Simulation summary

strontium hexagallate (space group P63mc) by HSE06 => computed smallest direct band-gap energy Eg,dir 3.98 eV, computed Eg^SOC 3.98 eV
Cu6GeS8W (space group F-43m) by r2SCAN => bulk modulus B 67 GPa
Ge2P4Sr3 (space group P21/c) by r²SCAN+rVV10 => ρ_calc 3.90 g/cm^3, decomposition energy ΔEd (compound minus competing phases) -55 meV atom⁻¹, energy of cohesion 4.09 eV atom⁻¹
Ba2W2N5 (space group C2/m) by r²SCAN+rVV10 => mean free path above which phonons carry half of the heat at 300 K (Boltzmann transport, r²SCAN) 4.1 nm, proportion of heat-carrying phonon scattering due to four-phonon interactions in an r2SCAN BTE calculation at 300 K 22.6 %
strontium yttrate (space group Pnma) by r2SCAN => ρ_calc 5.34 g/cm^3, decomposition energy ΔEd (compound minus competing phases) -11 meV atom⁻¹, energy of cohesion 6.67 eV atom⁻¹ [measured: density 5.28 g/cm³ (polycrystal, 298 K, 98.8% dense, geometric measurement)]
GaLa3O6 (space group Cmc21) by r2SCAN => maximum electromechanical coupling coefficient k_t² 0.0 %, maximum longitudinal piezoelectric strain coefficient 1.8 pC/N, largest e33 over all crystal orientations 0.09 C m⁻², highest e31,f of a substrate-clamped film 0.35 C m⁻², highest longitudinal piezoelectric g constant 11.5 mV m/N, (e31,f²/ε)_max 0.8 GPa
Be2GeP4Si (space group I-4) by Boltzmann equation in r²SCAN => r2SCAN BTE coherent share of κ_lat at 300 K 0.10 %, lattice thermal conductivity anisotropy ratio κ_max/κ_min at 300 K (BTE, r2SCAN) 1.07, minimum over directions of the lattice thermal conductivity κl at 300 K from r2SCAN Boltzmann transport 72.40 W/(m K), mean ratio of phonon line width to phonon frequency at 300 K (DFT-BTE, r2SCAN) 0.25 %, average lattice thermal conductivity at 300 K from the Boltzmann transport equation with r2SCAN 75.93 W/(m K)
BaCa3La2Sb2O12 (space group P1) by r²SCANh => computed smallest direct band-gap energy Eg,dir 5.76 eV, ρ_calc 5.73 g/cm^3, decomposition energy ΔEd (compound minus competing phases) 5 meV atom⁻¹